First-principles data

With r²SCAN+D3(BJ), we obtain for ordered CuAl0.5In0.25Ga0.25O2 (space group C2/m) a harmonic mean of the directional hole effective masses of 1.098 m_0.